Calculations on Ti4Mo (Fmmm) with r2SCAN yield a largest local moment of 0.84 Bohr magnetons, a saturation magnetisation μ_0M_s of 0.00 T, a magnitude of the spin polarisation of the Fermi-level density of states of 0.00 % and an energetic preference for ferromagnetism over the lowest-lying alternative ordering of -4.8 meV per magnetic atom.